Q: What does r2SCAN+U give for rhombohedral TcV2Ti9Sr2Na2O28 (space group R-3, #148)?
A: The density is 4.45 g/cm³ and the energy above competing phases is 92 meV/atom.

Q: What does r2SCAN+rVV10 give for trigonal CrInZn2S5 (space group P3m1, #156)?
A: The density is 4.27 g/cm³, the energy above competing phases is 53 meV/atom and the cohesive energy is 3.70 eV/atom.

Task: estimate the DFT (r2SCAN) result for Cs4Sb2IBr2Cl9 (space group I-4m2).
Answer: density 3.69 g/cm³, energy above competing phases 12 meV/atom and cohesive energy 2.82 eV/atom

Q: What does DFT (r2SCAN) give for rhombohedral TiKO2 (space group R-3m, #166)?
A: The density is 3.93 g/cm³, the energy above competing phases is 103 meV/atom, the cohesive energy is 5.39 eV/atom and the states at Fermi level is 0.22 per eV per atom.

Task: estimate the r2SCAN+rVV10 result for orthorhombic Cr2Y2S5 (space group Pbca, #61).
Answer: density 4.11 g/cm³

Q: What does DFT (r2SCAN) give for HfTa2N4H2 (space group P-3m1)?
A: The density is 11.14 g/cm³, the energy above competing phases is 48 meV/atom and the cohesive energy is 6.26 eV/atom.

Q: What does DFT (r2SCAN) give for Ti2(CN2)3 (space group R-3c)?
A: The density is 2.78 g/cm³, the energy above competing phases is 206 meV/atom, the cohesive energy is 6.06 eV/atom and the states at Fermi level is 0.29 per eV per atom.

Task: estimate the r2SCAN+rVV10 result for triclinic NiZnLa2S6 (space group P1, #1).
Answer: density 4.72 g/cm³, energy above competing phases 82 meV/atom, cohesive energy 4.88 eV/atom and states at Fermi level 0.11 per eV per atom

Task: estimate the DFT (r2SCAN) result for cubic InCuMn2 (space group F-43m, #216).
Answer: density 7.72 g/cm³, energy above competing phases 69 meV/atom, cohesive energy 3.21 eV/atom and states at Fermi level 0.47 per eV per atom

Q: What does r2SCAN+rVV10 give for Cu2ZnFe2Al2Te8 (space group Cmm2)?
A: The density is 5.45 g/cm³ and the cohesive energy is 3.41 eV/atom.

Task: estimate the hybrid DFT (HSE06) result for triclinic Al4Fe16Ge3O32 (space group P1, #1).
Answer: density 5.01 g/cm³ and energy above competing phases 43 meV/atom

Q: What does DFT (r2SCAN) give for monoclinic ZrMg3O5 (space group C2/m, #12) (without spin polarization)?
A: The density is 4.00 g/cm³ and the cohesive energy is 5.86 eV/atom.

Q: What does DFT (r2SCAN) give for trigonal TiCr2AlN4 (space group P3m1, #156)?
A: The density is 5.17 g/cm³, the energy above competing phases is 31 meV/atom, the cohesive energy is 5.59 eV/atom and the states at Fermi level is 0.15 per eV per atom.

Q: What does r2SCAN+U give for triclinic Cr2Fe3O6 (space group P-1, #2)?
A: The density is 5.34 g/cm³ and the energy above competing phases is 99 meV/atom.

Task: estimate the DFT (r2SCAN) result for Ti2Zn3Sn (space group Pm).
Answer: density 6.98 g/cm³, energy above competing phases 100 meV/atom, cohesive energy 3.04 eV/atom and states at Fermi level 0.46 per eV per atom

Task: estimate the DFT (r2SCAN) result for SrNi4ZnP3 (space group Cmcm).
Answer: density 6.29 g/cm³, energy above competing phases 95 meV/atom, cohesive energy 4.20 eV/atom and states at Fermi level 0.57 per eV per atom